DFT results

Crystal, Space group, Case, Method, Result
NdPtSn, P-62m, "(11-21) slab, terminated by PtSn over Nd and, on the other side, terminated by 2 Pt over 2 Nd", r²SCAN, average surface energy 1.05 J/m²; isotropic part of the mean tensile surface stress 1.6 N/m
TmRhSn, P-62m, "(11-21) surface, ending in Rh over Sn and, on the other side, ending in 2 Rh over 2 Tm", r²SCAN, average surface energy 1.24 J/m²; isotropic part of the mean tensile surface stress 1.7 N/m
CdBeS2, I-42d, "(001) surface, ending in Cd (out of CdBe) over 2 S and, on the other side, ending in Be (out of CdBe) over 2 S", r²SCAN, average surface energy 0.80 J/m²; surface LUMO depth below the bulk conduction band minimum 0.15 eV; isotropic part of the mean tensile surface stress -0.3 N/m
Nb7Co6 mu phase, -, "(10-11) slab, terminated by Nb over Co and, on the other side, terminated by Nb over 2 Co", r²SCAN, average surface energy 2.70 J/m²; isotropic part of the mean tensile surface stress 2.4 N/m
MnFe5, Amm2, "(100) surface, ending in MnFe2 over 3 Fe and, on the other side, ending in 3 Fe over MnFe2", r²SCAN, average surface energy 2.09 J/m²; isotropic part of the mean tensile surface stress 0.7 N/m
La3Cu4P4O2, I4/mmm, "(001) slab, terminated by P over La and, on the other side, terminated by 2 Cu over P", r²SCAN, average surface energy 0.81 J/m²; isotropic part of the mean tensile surface stress -0.6 N/m
SrHgSn, P63mc, "(0001) slab, terminated by Hg over Sn and, on the other side, terminated by Sr over Sn", r²SCAN, average surface energy 0.71 J/m²; isotropic part of the mean tensile surface stress -0.3 N/m
TbCu4Au, F-43m, "(110) surface, ending in TbCu2Au over 2 Cu and, on the other side, ending in 2 Cu over TbCu2Au", r²SCAN, average surface energy 1.64 J/m²; isotropic part of the mean tensile surface stress 1.3 N/m
Sr3Al2P4, C2/c, "(001) slab, terminated by half a plane of Sr over AlP", r²SCAN, average surface energy 0.73 J/m²; energy of occupied surface states above the valence band maximum 0.43 eV; isotropic part of the mean tensile surface stress 0.1 N/m
MgCr3(SO4)6, R3, "(01-12) slab, terminated by O (out of 3 O) over O and O and, on the other side, terminated by 2 O (out of 3 O) over O", r²SCAN, average surface energy 0.52 J/m²; isotropic part of the mean tensile surface stress 0.6 N/m
LaPt4In, F-43m, "(111) surface, ending in half a plane of In over Pt and, on the other side, ending in half a plane of In over 3 Pt", r²SCAN, average surface energy 1.32 J/m²; isotropic part of the mean tensile surface stress 1.7 N/m
Zr7S12, P-1, "(001) surface, ending in Zr over 6 S and 6 Zr and, on the other side, ending in 6 S over Zr and 4 Zr", r²SCAN, average surface energy 0.36 J/m²; isotropic part of the mean tensile surface stress -0.4 N/m
La3PdAl3Ge2, P-62m, "(11-20) slab, terminated by half a plane of Al over Al and, on the other side, terminated by half a plane of Al over PdGe2", r²SCAN, average surface energy 1.00 J/m²; isotropic part of the mean tensile surface stress 0.5 N/m
Er2Rh3Si, R-3m, "(0001) surface, ending in Si over Er and, on the other side, ending in Er over 3 Rh", r²SCAN, average surface energy 2.00 J/m²; isotropic part of the mean tensile surface stress 3.7 N/m
C9H10AgNO2, P21, "(011) surface, ending in H over H, half a plane of H and C2H and, on the other side, ending in half a plane of H over H", r2SCAN+rVV10, average surface energy 0.17 J/m²; isotropic part of the mean tensile surface stress 0.0 N/m
Y2Rh3Ge, R-3m, "(0001) slab, terminated by Ge over Y and, on the other side, terminated by Y over 3 Rh", r²SCAN, average surface energy 1.75 J/m²; isotropic part of the mean tensile surface stress 3.9 N/m